Calculations on the (111) face of ordered Ca0.25Sr0.75 (Pm-3m, cubic) (6.8 Å thick film) with DFT (PBE) yield a workfunction of 2.58 eV.